First-principles data

[Sn(C6H5O2)(H2O)2]⁺ in aqueous solution (distorted seesaw, singlet, ligand bound by 1 phenolic O and 1 phenolic OH, protonated at coordinated phenolic O; ligand, in any protonation state: catecholate) was studied in B3LYP-D4/C-PCM with no outer waters, where its length of the O–H bond to the most positive H atom equals 0.973 Å, its zero-point vibrational energy equals 382.2 kJ/mol and its CN_Sn equals 4.

Within B3LYP-D4/C-PCM with no outer waters, [TeO(C3H3O4)2(OH)3]⁻(aq) (octahedral, singlet, ligand bound by 2 carboxyl O, protonated at carboxyl O ×2; ligand, in any protonation state: malonate) is found to have a length of the O–H bond to the most positive H atom of 0.977 Å, a zero-point vibrational energy of 468.2 kJ/mol and a CN_Te of 6.

[Cu(C3H4N2)3(H2O)2]²⁺(aq) (square pyramidal, doublet, ligand bound by 3 ring N, protonated at ring N ×3; ligand, in any protonation state: imidazole) was studied in B3LYP-D4/C-PCM with no outer waters, where its length of the O–H bond to the most positive H atom equals 0.971 Å, its zero-point vibrational energy equals 706.9 kJ/mol and its CN_Cu equals 5.

Within B3LYP-D4/C-PCM with no outer waters, the uncharged aqueous species [Pd(C2H3O2)2(H2O)2] (square planar, singlet, ligand bound by 2 carboxyl O; ligand, in any protonation state: acetate) is found to have a length of the O–H bond to the most positive H atom of 0.973 Å, a zero-point vibrational energy of 400.9 kJ/mol and a CN_Pd of 4.

the AsO3(C6H5O2)²⁻ ion in water solution (tetrahedral, singlet, ligand bound by 1 phenolic O, protonated at phenolic O; ligand, in any protonation state: catecholate) was studied in B3LYP-D4/C-PCM with no outer waters, where its length of the O–H bond to the most positive H atom equals 1.020 Å, its zero-point vibrational energy equals 279.5 kJ/mol and its CN_As equals 4.

Within B3LYP-D4/C-PCM with no outer waters, aqueous [Si(C3H2O4)2(OH)2]²⁻ (octahedral, singlet, ligand bound by 4 carboxyl O; ligand, in any protonation state: malonate) is found to have a length of the O–H bond to the most positive H atom of 0.966 Å, a zero-point vibrational energy of 368.4 kJ/mol and a CN_Si of 6.

Within B3LYP-D4/C-PCM with no outer waters, the uncharged aqueous species [VF(OH)2(H2O)3] (octahedral, triplet) is found to have a length of the O–H bond to the most positive H atom of 0.971 Å, a zero-point vibrational energy of 265.2 kJ/mol and a CN_V of 6.

[Fe(C2H3N3)2(OH)(H2O)3]²⁺(aq) (octahedral, sextet, ligand bound by 2 ring N, protonated at ring N ×2; ligand, in any protonation state: 1,2,4-triazole) was studied in B3LYP-D4/C-PCM with no outer waters, where its length of the O–H bond to the most positive H atom equals 0.972 Å, its zero-point vibrational energy equals 553.5 kJ/mol and its CN_Fe equals 6.

[Ni(C2H3O2)3(H2O)3]⁻(aq) (octahedral, triplet, ligand bound by 3 carboxyl O; ligand, in any protonation state: acetate) was studied in B3LYP-D4/C-PCM with no outer waters, where its length of the O–H bond to the most positive H atom equals 0.969 Å, its zero-point vibrational energy equals 594.8 kJ/mol and its CN_Ni equals 6.

the uncharged aqueous species [Ru(C2H4NO2)(OH)(H2O)3] (octahedral, singlet, ligand bound by 1 amine N and 1 carboxyl O; ligand, in any protonation state: glycinate) was studied in B3LYP-D4/C-PCM with no outer waters, where its length of the O–H bond to the most positive H atom equals 0.970 Å, its zero-point vibrational energy equals 414.0 kJ/mol and its CN_Ru equals 6.

Within B3LYP-D4/C-PCM with no outer waters, the Fe(C10H12N2O8)(OH)²⁻ ion in water solution (distorted pentagonal bipyramidal, sextet, ligand bound by 2 amine N and 4 carboxyl O; ligand, in any protonation state: ethylenediaminetetraacetate) is found to have a length of the O–H bond to the most positive H atom of 0.968 Å, a zero-point vibrational energy of 659.7 kJ/mol and a CN_Fe of 7.

Within B3LYP-D4/C-PCM with no outer waters, the uncharged aqueous species [Hg(C5H7O2)(OH)] (linear, singlet, ligand bound by 1 C; ligand, in any protonation state: acetylacetonate) is found to have a length of the O–H bond to the most positive H atom of 0.971 Å, a zero-point vibrational energy of 322.7 kJ/mol and a CN_Hg of 2.

Within B3LYP-D4/C-PCM with no outer waters, the uncharged aqueous species [Zr(C6H5O)(OH)3(H2O)2] (distorted octahedral, singlet, ligand bound by 1 phenolic O; ligand, in any protonation state: phenolate) is found to have a length of the O–H bond to the most positive H atom of 0.970 Å, a zero-point vibrational energy of 466.2 kJ/mol and a CN_Zr of 6.

aqueous-phase [Ir(C2H3N3)(H2O)5]3+ (octahedral, singlet, ligand bound by 1 ring N, protonated at ring N; ligand, in any protonation state: 1,2,4-triazole) was studied in B3LYP-D4/C-PCM with no outer waters, where its length of the O–H bond to the most positive H atom equals 0.976 Å, its zero-point vibrational energy equals 509.1 kJ/mol and its CN_Ir equals 6.

the aqueous [Ru(NH3)4(H2O)2]4+ complex (octahedral, triplet) was studied in B3LYP-D4/C-PCM with no outer waters, where its length of the O–H bond to the most positive H atom equals 0.977 Å, its zero-point vibrational energy equals 550.1 kJ/mol and its CN_Ru equals 6.

Within B3LYP-D4/C-PCM with no outer waters, [Zn(NH2OH)3(H2O)3]²⁺(aq) (octahedral, singlet, ligand bound by 1 O on N and 2 amine N, protonated at O on N ×2 and amine N; ligand, in any protonation state: hydroxylamine) is found to have a length of the O–H bond to the most positive H atom of 0.971 Å, a zero-point vibrational energy of 533.7 kJ/mol and a CN_Zn of 6.

aqueous [Ru(C2H7NO)2(H2O)2]²⁺ (octahedral, singlet, ligand bound by 2 alcohol OH and 2 amine N, protonated at coordinated alcohol O ×2; ligand, in any protonation state: ethanolamine) was studied in B3LYP-D4/C-PCM with no outer waters, where its length of the O–H bond to the most positive H atom equals 0.971 Å, its zero-point vibrational energy equals 670.9 kJ/mol and its CN_Ru equals 6.

Within B3LYP-D4/C-PCM with no outer waters, [Mn(HSO4)(H2O)5]⁺ in aqueous solution (octahedral, sextet, ligand bound by 1 sulfuryl O, protonated at sulfuryl O; ligand, in any protonation state: sulfate) is found to have a length of the O–H bond to the most positive H atom of 0.972 Å, a zero-point vibrational energy of 393.0 kJ/mol and a CN_Mn of 6.